Computed values

compound; symmetry; case; theory; relative change in the (11-20) interplanar spacing [%]
Ca2TiRh3; R-3m; +3.6% biaxial strain in the (11-20) plane; r²SCAN; -2.826